Task: estimate the SOGGA result for the (0001) surface of TaNb2Co9 in R-3m (12.3 Å film) (remark: doubtful: it includes the strain energy of another functional's geometry).
Answer: E$_{surf}$ 3.08 J m-2

Task: estimate the r²SCAN result for Ba$_2$SeTe (110) in No. 123 (13.5-Å-thick slab).
Answer: E$_{surf}$ 0.29 J m-2